HSE06 run on hexagonal HNiOCl [No. 186], (11-20) surface plane, 5.0 Å thin film finished: electron affinity (EA) = 3.9 eV
r²SCAN run on hexagonal PdWP2 [No. 194], C incorporated on the P sublattice (CP), 1/16 substitution finished: substitution energy E_sub = 2.0 eV